Calculated properties

formula, symmetry, theory, elongation of the equilibrium crystal habit, Wulff shape flatness, Wulff area ratio A_{hkl}/A_total for the dominant form [%], average surface energy γ_avg of the Wulff particle [J/m²], 5 nm particle formation energy [eV per atom], Wadell sphericity of the Wulff polyhedron
TiPdCu2, Pmmn, r2SCAN+rVV10, 1.03, 1.064, 26, 2.15, -0.087, 0.95